Simulation summary

Calculations on a (100) slab of TaPd2 [No. 71] (5.7 Å thin film) with rev-vdW-DF2 (remark: doubtful: it includes the strain energy of another functional's geometry) yield a surface formation energy of 2.59 J m-2.

With BEEF-vdW, we obtain for the (100) surface of MgMnSi [P4/nmm] (3.8 Å film) (remark: doubtful: it includes the strain energy of another functional's geometry) a surface formation energy of 1.52 J m-2.

With PET-MAD-S 1.6 (machine-learned potential), we obtain for a (110) slab of Nb3Ru4Al [No. 123] (4.3 Å thin film) a surface formation energy of 2.17 J m-2.

Calculations on a (010) slab of Y4CuIn [No. 11] (13.9 Å thin film) with DFT-HSE06 (remark: doubtful: it includes the strain energy of another functional's geometry) yield a surface formation energy of 1.16 J m-2.

With SevenNet-l3i5 (machine-learned potential), we obtain for the (110) surface of RuPtNi2Al4 [P4mm] (4.2 Å film) a surface formation energy of 1.53 J m-2.

With vdW-DF-cx, we obtain for a (110) slab of Nb3CN2 [No. 4] (8.8 Å thin film) (remark: doubtful: it includes the strain energy of another functional's geometry) a surface formation energy of 3.38 J m-2.

With PET-OMAD-S (machine-learned potential), we obtain for a (100) slab of Ti7Rh [No. 71] (7.7 Å thin film) a surface formation energy of 2.04 J m-2.

Calculations on a (110) slab of MoMnAs [No. 216] (5.9 Å thin film) with DFT-r2SCAN (remark: doubtful) yield a surface formation energy of 1.86 J m-2.

Calculations on the (010) surface of PtAg3 [C2/m] (7.1 Å film) with PET-MAD-S 1.6 (machine-learned potential) yield a surface formation energy of 1.31 J m-2.

With DFT-PBEsol, we obtain for a (11-20) slab of La3Bi2Te [No. 164] (4.6 Å thin film) a surface formation energy of 0.84 J m-2.

Calculations on a (100) slab of LaInO [No. 129] (6.1 Å thin film) with HISS+SOC (remark: doubtful: it includes the strain energy of another functional's geometry) yield a surface formation energy of 0.77 J m-2.

With DFT (LDA), we obtain for a (11-20) slab of MgSc2Hf [No. 166] (11.1 Å thin film) (remark: doubtful: it includes the strain energy of another functional's geometry) a surface formation energy of 1.40 J m-2.

With DFT-HSE06, we obtain for a (10-10) slab of Ti3Ir2In3 [No. 189] (12.6 Å thin film) (remark: doubtful: it includes the strain energy of another functional's geometry) a surface formation energy of 1.97 J m-2.

Calculations on a (100) slab of Mn3Co2 [No. 12] (8.2 Å thin film) with DFT (LDA) (remark: doubtful: it includes the strain energy of another functional's geometry) yield a surface formation energy of 4.54 J m-2.

Calculations on a (100) slab of NbIr [No. 51] (20.5 Å thin film) with PET-OMAD-S (machine-learned potential) yield a surface formation energy of 2.39 J m-2.

With BEEF-vdW, we obtain for a (110) slab of Hf3CuC [No. 63] (12.6 Å thin film) (remark: doubtful: it includes the strain energy of another functional's geometry) a surface formation energy of 2.34 J m-2.